Q: What does r2SCAN+rVV10 give for the ScN(001) (rock salt type)/Sn(100) interface?
A: The spacing is 2.60 Å.

Task: estimate the r2SCAN+rVV10 result for the SiC(10−10) (4H structure)/K(110) interface.
Answer: spacing 1.95 Å